We ran PBE, for the best-conducting or the mean polarisation on YBiSe (P4/nmm) (wavelength: 633, thickness: 10) and found that its first plasmon energy E_p (best-conducting or mean polarisation) is 15.65 eV.